Computed values

Compound & Symmetry & Case & Functional & Remark & Result \\
\hline
cubic Fe3W & No. 221 & (1 1 1)-oriented surface, film thickness 6.2 Å & DFT (PBEsol) & - & density of states within about 0.2 eV of the Fermi energy 1.285 states/eV per atom; spin polarization P close to the Fermi level -4.29 %; maximum spin magnetic moment on a single atom 1.540 Bohr magnetons \\
monoclinic W2Ca2N5 & No. 12 & (0 0 1)-oriented surface, film thickness 5.7 Å & hybrid DFT (HSE06) & doubtful: it includes the strain energy of another functional's geometry & surface energy 0.9 J m-2 \\
monoclinic HgAg2GeSTe3 & No. 8 & - & PET-OMat-S (machine-learned potential) & - & volume per atom 31 Å^3/atom \\
cubic V2ZrO7 & No. 205 & Zr-site Pd, 1-in-4 replacement & hybrid DFT (HSE06) & - & energy of substitution 11.4 eV \\
tetragonal ReMnBa2O6 & No. 139 & - & HSEsol & - & maximum spin magnetic moment on a single atom 4.258 Bohr magnetons \\
orthorhombic InNa5O4 & No. 59 & (1 0 0)-oriented surface, film thickness 11.0 Å & DFT (LDA) & - & ionisation energy 4.2 eV \\
triclinic AlGaMgSe3Te & No. 1 & - & SCAN+rVV10 & doubtful: the cell isn't fully relaxed & E_form -0.9 eV atom⁻¹ \\
cubic Zn2ZrY & No. 225 & (1 1 0)-oriented surface, film thickness 9.6 Å & hybrid DFT (HSE06) & - & calculated energy gap 0.0 eV \\
tetragonal PdZrHfMg & No. 99 & - & DFT (r2SCAN) & - & cell length a 3.270 Å; cell length c 7.451 Å \\
rhombohedral Al7Ti6 & No. 166 & neutral Al vacancy (6-fold site), supercell of 52 atoms & DFT (r2SCAN) & - & density of states within about 0.4 eV of the Fermi energy 0.657 states/eV per atom \\
monoclinic NbZrNO3 & No. 4 & neutral N vacancy, supercell of 24 atoms & hybrid DFT (HSE06) & - & calculated largest gap near E_F 1.628 eV; calculated gap between the highest occupied and lowest unoccupied levels 0.969 eV; net spin magnetisation per cell 1 Bohr magnetons; maximum spin magnetic moment on a single atom 0.479 Bohr magnetons \\
Zr3N & R-3c & neutral N vacancy, 32-atom cell & DFT (r2SCAN) & - & density of states within about 0.4 eV of the Fermi energy 0.753 states/eV per atom \\
Pu2TaRh9 & P-3m1 & (0001) surface, 20.4 Å film & r²SCAN+D3(BJ)-ATM & - & surface energy 2.1 J m-2 \\
orthorhombic Al4Ga3AgCa2 & No. 21 & Ga-site Ge (4-fold site), 1-in-9 replacement & DFT (LDA) & - & density of states within about 0.4 eV of the Fermi energy 0.280 states/eV per atom \\
monoclinic GaZr2SeS3 & No. 12 & - & DFT (PBEsol) & - & mean nearest-neighbour (NN) distance of selenium for a coordination number of 4 2.728 Å; mean nearest-neighbour (NN) distance of sulfur for a coordination number of 4 2.661 Å \\
tetragonal AlCo2Mo & No. 123 & - & DFT (r2SCAN) & - & cell length a 2.698 Å; cell length c 6.563 Å; theoretical density 8.371 g/cm3; mean nearest-neighbour (NN) spacing 2.474 Å; minimum interatomic distance 2.430 Å \\